DFT results

With r2SCAN molecular dynamics, we obtain for the selenium recoil atom in tungsten(IV) selenide (WSe2) (2H polytype, 3-fold W-coordinated, 150-atom supercell at 0 K, r2SCAN+rVV10 lattice constants, recoil along [-0.18 -0.82 1 0.12], 50° from the nearest bond direction, impact parameter 0.8 Å to the W atom 4.1 Å ahead, single trajectory at a 51.4 eV recoil) a PKA displacement magnitude Δr(t = 695.27 fs) of 2.40 Å, a PKA displacement magnitude Δr(t = 1040.04 fs) of 3.22 Å and a PKA displacement magnitude Δr(t = 1558.69 fs) of 3.22 Å.
Calculations on the arsenic recoil atom in GaInAs2 (CuAu-ordered zinc blende, struck atom bonded to 2 Ga and 2 In, 144-atom supercell at 0 K, kick along [1 -0.03 0.14], 47° off the nearest bond, aimed 1.8 Å wide of the Ga atom 4.5 Å ahead, single trajectory following a 11.9 eV recoil) with r2SCAN molecular dynamics yield a PKA displacement magnitude Δr(t = 61.21 fs) of 2.48 Å, a PKA displacement magnitude Δr(t = 93.88 fs) of 3.23 Å, a PKA displacement magnitude Δr(t = 138.45 fs) of 3.61 Å, a PKA displacement magnitude Δr(t = 205.95 fs) of 4.09 Å, a PKA displacement magnitude Δr(t = 303.45 fs) of 4.26 Å and a PKA displacement magnitude Δr(t = 453.45 fs) of 3.43 Å.
Calculations on the tellurium recoil atom in antimony tritelluride (Sb2Te3) (tetradymite structure, PKA bonded to 3 Sb, 140-atom supercell at 0 K, r2SCAN+rVV10 lattice constants, recoil direction [0.68 -1 0.32 0.05], 28° off the nearest bond direction, impact parameter 1.2 Å to the Te atom 4.1 Å ahead, single trajectory at a PKA energy of 18.8 eV) with r2SCAN molecular dynamics yield a PKA displacement magnitude Δr(t = 80.44 fs) of 2.48 Å, a PKA displacement magnitude Δr(t = 116.43 fs) of 2.73 Å, a PKA displacement magnitude Δr(t = 180.17 fs) of 3.07 Å, a PKA displacement magnitude Δr(t = 262.5 fs) of 3.55 Å, a PKA displacement magnitude Δr(t = 397.5 fs) of 4.37 Å and a PKA displacement magnitude Δr(t = 592.5 fs) of 3.81 Å.
Calculations on a recoiling Hf atom in HfO2 (monoclinic baddeleyite structure, axes a < b < c, β = 99°, bonded to 7 O, 192-atom cell at 0 K, kicked along [-0.6 -0.44 1], 25° from pointing at a bonded neighbour, on a line that passes 0.9 Å from the O atom 2.0 Å ahead, one trajectory after a recoil of 17.2 eV) with r2SCAN molecular dynamics (remark: may be off, as a trajectory didn't conserve energy well) yield a PKA displacement magnitude Δr(t = 94.81 fs) of 1.49 Å, a PKA displacement magnitude Δr(t = 139.81 fs) of 1.07 Å, a PKA displacement magnitude Δr(t = 207.31 fs) of 0.18 Å, a PKA displacement magnitude Δr(t = 308.55 fs) of 0.25 Å and a PKA displacement magnitude Δr(t = 462.3 fs) of 0.40 Å.
With r2SCAN molecular dynamics, we obtain for the oxygen recoil atom in disilicon dinitride oxide (Si2N2O) (sinoite-type, a > b > c, coordinated by 2 Si, 200-atom cell, T = 0 K, initial velocity along [-0.39 1 -0.21], 48° from a bond vector toward a neighbor, aimed to miss the N atom 2.6 Å ahead by 0.6 Å, one run at a recoil energy of 22.6 eV) a PKA displacement magnitude Δr(t = 312.36 fs) of 5.96 Å.
With r2SCAN molecular dynamics, we obtain for the oxygen recoil atom in indium gallium zinc oxide (InGaZnO4) (layered Ga/Zn-ordered structure (b < a < c), PKA bonded to 2 Ga and 2 Zn, 182-atom supercell at 0 K, recoil along [0.08 1 0.03], 40° from aiming at a bonded neighbour, passing 0.6 Å from the O atom 3.2 Å ahead, one trajectory after a 17.2 eV recoil) (remark: may be off, as a trajectory didn't conserve energy well) a PKA displacement magnitude Δr(t = 312.66 fs) of 3.84 Å and a PKA displacement magnitude Δr(t = 470.16 fs) of 3.69 Å.
With r2SCAN molecular dynamics, we obtain for the antimony recoil atom in gallium(III) antimonide (GaSb) in F-43m, no. 216 (E_PKA = 13.1 eV, one run, T = 0 K, 144 atoms, CN = 4 (Ga), initial velocity along [1 0.08 0.09], 55° off the PKA→bonded neighbor vector, impact parameter b = 1.6 Å to Ga 4.8 Å ahead) a PKA displacement magnitude Δr(t = 866.12 fs) of 2.26 Å, a PKA displacement magnitude Δr(t = 1293.57 fs) of 2.23 Å and a PKA displacement magnitude Δr(t = 1938.57 fs) of 2.32 Å.
With r2SCAN molecular dynamics, we obtain for a recoiling N atom in Si3N4 (β-Si3N4 structure, on a threefold axis, bonded to 3 Si, 182-atom cell at 0 K, kicked about 3° off the line of one of its bonds, towards that neighbour, 3° from pointing at a bonded neighbour, 87° from the c axis, on a line that passes 0.1 Å from the Si atom 1.7 Å ahead, one trajectory after a recoil of 51.4 eV) a PKA displacement magnitude Δr(t = 293.02 fs) of 2.55 Å and a PKA displacement magnitude Δr(t = 439.25 fs) of 1.20 Å.